Crystal & System & Functional & Remark & Isotropic part of the ²⁵Mg hyperfine tensor [MHz] & b(²⁵Mg) = (A∥ − a)/2 [MHz] \\
\hline
periclase (MgO) & V$_{Mg}$–V$_{O}$, charge +1, spin 1/2, about C4v symmetry, nucleus: Mg with 6 O at 2.00 to 2.24 Å, 2.24 Å from the atom with the most spin & PBEsol on HSE06 geometries & the isotropic part lacks core polarization & 2.91 & -0.49 \\